First-principles data

When Ti2SnS2Se4 (C2) is calculated with optB86b-vdW, the calculated band gap is 0.00 eV. We ran HSE06+D3(BJ) on ZnSiN2 (R3m) (at 15 GPa) and found that its calculated smallest direct gap is 2.467 eV. We ran BEEF-vdW on SnZrO4 (I4_1/amd) and found that its lowest optical phonon at the zone centre (negative if imaginary) is 68.22 cm⁻¹. Measurements on unstrained SnCo2Mn (L2_1, Fm-3m) find an ordered moment of 3.6 μB (for Mn). When SnCo2Mn (Fm-3m) (+2.25% shear, axes [110] and [001]) is calculated with hybrid DFT (HSE06), the density of states within about 0.2 eV of the Fermi level is 0.573 states/eV per atom, the spin polarisation near the Fermi level is -61.07 % and the largest spin moment on one atom is 4.088 μB.